r2SCAN-D4//ωB97X-D3(BJ) (ωB97X-V for some structures) run on homogeneous gas reaction in which WHCl4 and SiH4 swap ligands to yield WH2Cl3 and SiH3Cl (remark: not checked against measurements; strong spin-orbit coupling is left out) finished: activation enthalpy ΔH‡ at 298 K for the doublet pathway from isolated reactants = 40.4 kJ mol⁻¹
r2SCAN molecular dynamics run on surface obtained by adding 4.7 F atoms per nm² to bare W(110), recoil ejection of F from the surface, one trajectory with 5.452 eV imparted along the outward normal to F lying 0.12 Å below the uppermost atom and held to the surface by 3 F-W bonds, 0.85 nm² surface cell at 0 K finished: site-projected magnetic moment of the F (atomic spheres) at 7.45 fs = 0.00 Bohr magnetons, site-projected magnetic moment of the F (atomic spheres) at 16 fs = 0.00 Bohr magnetons, site-projected magnetic moment of the F (atomic spheres) at 24.5 fs = 0.00 Bohr magnetons, site-projected magnetic moment of the F (atomic spheres) at 36.88 fs = 0.33 Bohr magnetons, site-projected magnetic moment of the F (atomic spheres) at 51.63 fs = 0.44 Bohr magnetons, site-projected magnetic moment of the F (atomic spheres) at 64.92 fs = 0.48 Bohr magnetons
transition-state theory on RPBE with PBEsol's prefactor run on isolated Fe adatom at the A step of stepped Rh(111) (square microfacet) (remark: the same calculation in r2SCAN+rVV10 missed its lab check on barriers; the prefactor is assumed, and may be tenfold off) finished: rate constant k(25 °C) per path for descent of the step by the exchange mechanism = 300000 s⁻¹, rate constant k(100 °C) per path for descent of the step by the exchange mechanism = 7.5e+06 s⁻¹, rate constant k(250 °C) per path for descent of the step by the exchange mechanism = 3e+08 s⁻¹, rate constant k(400 °C) per path for descent of the step by the exchange mechanism = 2.3e+09 s⁻¹
r²SCAN run on amorphous ternary oxide containing indium and gallium in a mole ratio of 3 to 1, In atom (bonded to 6 O; 3.85 Å from the defect) at an O vacancy with one H 2.3 Å away (charge -1; as H on metal; the missing O was bonded to 4 In; the metals nearest to the vacant site are Ga at 1.6 Å, In at 2.2 Å, In at 2.3 Å, In at 2.6 Å and In at 3.7 Å) (remark: such values missed their lab check, which had only other elements; a learned potential made the glass; it may ionize in a larger cell; metals trap two of the electrons, and in HSE06 such forms are almost never as stable as charge +1) finished: ¹¹⁵In quadrupole coupling C_Q (eQV_zz/h) = -211 MHz, asymmetry parameter of the nuclear quadrupole interaction = 0.52
CCSD(T)//ωB97X-D3(BJ) run on gas-phase conversion of SiF4 to SiF3OOH via protonolysis by H2O2 with release of HF (remark: the same calculation in ωB97M-V missed its lab check on activation energies) finished: activation enthalpy at 298 K relative to the separated reactants on the singlet surface = 125.3 kJ mol⁻¹
r2SCAN ΔSCF on r2SCAN+rVV10 geometries run on Si0.5Ge0.5(100)-p(2×2) (clean, asymmetric-dimer model), C atom (in C9H17HfN2; bonded to 3 H and N; one of 4 alike) of reacted HfCp(NMe2)3 (split into C9H17HfN2 (on Ge) and C2H6N (on Si)), surface coverage 0.82 nm⁻² (remark: not checked against measurements; one random arrangement of the alloy; other products may be lower) finished: C 1s BE shift with respect to C attached to 3 H and one N in the free CpHf(NMe2)3 molecule = 0.37 eV, initial-state contribution to the C 1s core-level shift relative to C bonded to 3 H and N in gas-phase HfCp(NMe2)3 = 1.42 eV, final-state component of the C 1s CLS vs C bonded to 3 H and N in HfCp(NMe2)3(g) = -1.05 eV
HSE06 ΔSCF on r2SCAN+rVV10 geometries run on clean GaAs(110) slab, C atom (bonded to 3 H and Al; C-Al 1.95 Å) of intact adsorbed AlMe2Cl, surface coverage 0.74 nm⁻² (remark: not checked against measurements) finished: C 1s core-electron binding energy shift (ΔCEBE) relative to C attached to 3 H and Al in an isolated (CH3)2AlCl molecule = -1.74 eV
r²SCAN run on interstitial O segregant at a Σ9 symmetric tilt grain boundary in BCC Mo (boundary plane (114), tilt axis [1-10]), 0.21 nm² of boundary per O atom, tensile test along the boundary normal at T = 0 K, in-plane lattice constants held fixed, 36-site bicrystal, shortest in-plane dimension 4.5 Å, boundary separation 14 Å, zero strain at the length of the solute-free bicrystal (remark: not fully relaxed) finished: radius of the largest cavity at a strain of 18%, from its centre to the nearest nucleus = 2.8 angstrom, largest lateral slip between neighbouring atoms at 18% strain = 2.2 angstrom
GGA-PBEsol run on one Ni adatom at the triangular-microfaceted B step of the Pd(111) surface (remark: the same calculation in r2SCAN+rVV10 missed its lab check on metal adatoms; the program warned about an electronic state) finished: E_ads(step foot) relative to the gas-phase atom (negative = exothermic) = -4.784 eV
vdW-DF2 run on HBr adsorbed on bare WC(0001), ending in W, coverage 1.14 per nm², intact (remark: the same calculation in r2SCAN+rVV10 missed its lab check; at best metastable, as a reacted form is lower in r2SCAN+rVV10) finished: ΔE_ads (negative means binding) = -0.25 eV
r2SCAN+rVV10 with HSE06 band edges run on alpha-bismuth selenide, Ti dopant on a Bi site (Ti_Bi) (remark: a further charge may be stable; this method missed its lab check) finished: most positive thermodynamically stable charge state = 1 e, lower end of the stable charge-state range = 0.00 e
HSE06 run on near-interface V_Si at the polar faces of 4H-SiC under nitrided SiO2, 5.8 Å into the 4H-SiC from interface 1, the Si face, (0001), of 4H-SiC against nitrided SiO2, at a site bonded to 4 C (remark: one site in one model; the defect moves or rebonds away from this site; this method missed its lab check) finished: C-13 Fermi contact hyperfine constant A_iso of the most spin-polarized atom, charge state +1 = 110.6 MHz
RPBE-D3//r2SCAN+rVV10 run on NH2 adsorbed on α-quartz SiO2(10-10) with 7.6 vicinal silanols per nm², intact molecule, surface coverage 0.76 nm^-2 (remark: the same calculation in r2SCAN+rVV10 missed its lab check) finished: ΔE_ads (negative means binding) = -0.49 eV
LAK on r2SCAN geometries run on a-InGaZnO (In:Ga:Zn = 2:3:1), Ga atom (bonded to 5 O; 3.20 Å from the defect) at interstitial H (charge -1; as a hydroxyl; nearest metals Ga at 2.4 Å, Zn at 2.6 Å, In at 2.8 Å, Ga at 3.0 Å and Ga at 3.1 Å) (remark: such values missed their lab check; a learned potential made the glass; metals trap two of the electrons, and in HSE06 such forms are almost never as stable as charge +1; includes a lasting rearrangement of the glass) finished: C_Q (e²qQ/h) of ⁷¹Ga = 18.5 MHz
RPBE//r2SCAN+rVV10 run on β-Si3N4(10-10) with 4.5 NH2 and 4.5 NH per nm², etch step (*N)3SiF + HF(g) → (*N)2SiF2 + *NH (HF breaking the Si-N back bond, with a neighbouring group of the surface as the proton's relay), 1.32 nm² cell (remark: not checked against measurements) finished: reactant adsorption energy (negative if bound) = -0.60 eV, E(product) − E(separated reactants) = -0.02 eV, reaction energy from separated reactants to product at the most favorable site found = -0.30 eV
optB86b-vdW on r2SCAN geometries run on TiB2 (P6/mmm), Fe migration by the vacancy mechanism, on Ti's site, paired with a vacancy of Ti, rich limits set by the pure elements or spontaneous vacancies, ignoring other compounds (remark: the same calculation in r2SCAN missed its lab check; may not be converged with the cell's size; diffusion in real samples may be far faster) finished: activation energy of diffusion with equilibrium vacancies, Ti-rich = 10.31 eV, activation energy of diffusion with equilibrium vacancies, B-rich = 7.02 eV
r²SCAN run on monoclinic ZrO2 (P21/c), C on O's site next to Y on Zr's site, charge +3, at a 3-fold site of O, C1 symmetry, local vibrational mode: the highest of 3, mainly a stretch of O-C (remark: its lab check passed, but had no case like this) finished: harmonic vibrational frequency = 1311 cm⁻¹, harmonic LVM frequency (defect carbon as ¹³C instead of ¹²C) = 1280 cm⁻¹, harmonic vibrational frequency with ¹⁸O substituted for ¹⁶O at an O site 1.30 Å from the defect C atom = 1287 cm⁻¹
rev-vdW-DF2 run on RuOF4 adsorbed on Ru(0001) with an Si precoverage of 11.8 nm⁻², 1.02 nm² surface supercell (remark: the surface itself rearranges; an adsorbed state may be short-lived; it may split as it lands; the layer has a lower arrangement that the search missed) finished: closest Ru(ads)–Si(surf) contact = 2.35 angstrom, closest F(ads)–Si(surf) contact = 1.68 angstrom, closest O(ads)–Si(surf) contact = 1.62 angstrom, maximum Ru-F bond length within the adsorbate = 2.34 angstrom, ruthenium–oxygen bond length in the adsorbate = 2.01 angstrom
rev-vdW-DF2 run on Al(C2H5)(CH3) adsorbed on Al-terminated D023-ZrAl3(110) (remark: some starts fell apart, so it may be short-lived) finished: q_ads (Bader) = -0.13 e, ΔΦ upon adsorption (1 adsorbate per 1.47 nm²) = 0.10 eV, ω_max of the adsorbate (harmonic) = 2995 cm⁻¹
ωB97M-V/C-PCM//B3LYP-D4 run on breaking of the Zr-O bond in a cluster model of ZrO2, Zr(OH)3-OZr(OH)3, on reaction with H3PO4 in the aqueous phase, with 3 extra explicit water molecules and 1 M etchant, route where the new group first attaches to the metal (remark: this method missed its lab check; includes the metal's uptake of water; the metal may hold too few waters; forms with a further bridge, which can be much lower, were left out) finished: TS2 free energy referenced to the free reactants (H-transfer step, T = 25 °C) = -138.7 kJ mol⁻¹, second-intermediate free energy referenced to the free reactants (bond not yet broken, entering group other than water bonded to the metal, 25 °C) = -155.7 kJ mol⁻¹, G(TS3, Zr-O breaking) − ΣG(isolated reactants) at 25 °C = -115.3 kJ mol⁻¹
r²SCAN run on C (Fd-3m), Co on C's site, net spin 1 μB at charge 0 and 2 μB at charge -1 finished: configuration-coordinate difference ΔQ between the q = 0 and q = -1 equilibrium geometries = 0.82 amu^½ Å, peak atomic displacement for the 0/-1 charge-state pair = 0.09 angstrom
HSE06 run on α-tellurium dioxide (P41212), Ir dopant on a Te site (Ir_Te) (remark: a further charge may be stable; the carriers may be the host's own; a charge may not be stable) finished: lower end of the stable charge-state range = -5 e
LAK on r2SCAN geometries run on heavily doped AlP (F-43m) with 1.56% substitution of P by Se ([Se] = 3.8×10²⁰ cm⁻³), non-SOC calculation, ordered array of neutral impurities, host at its undoped r2SCAN lattice constants (remark: not checked against measurements) finished: Fermi level position above the CBM = 0.204 eV
LAK ΔSCF on r2SCAN geometries run on a-SiO2 between two Mo(110) contacts (1.8 extra O/nm²), O atom (bonded to 2 Si at 1.62 Å and 1 La at 2.91 Å; bonded to the added La; 3.8 Å into the amorphous SiO2 from the electrode's outer plane) at La on Mo's site (1.6 Å into the amorphous SiO2 from the electrode's outer plane) in a stack (remark: atoms' shifts narrowly missed their lab check; one small model of the interface; the stack has a lower, rebuilt form; includes a wider rearrangement of the stack; atoms move off their sites; the shift's zero is unsure by a few tenths of an eV) finished: O 1s XPS chemical shift from the mean binding energy 3–5.5 Å from the metal electrode in defect-free amorphous SiO2 = 0.70 eV